Computed values

r2SCAN+U shifted to the HSE06 gap run on PrUO4 (R-3m) finished: n_o(589 nm) = 2.24, refractive index for 589 nm light polarised parallel to the c-axis = 2.26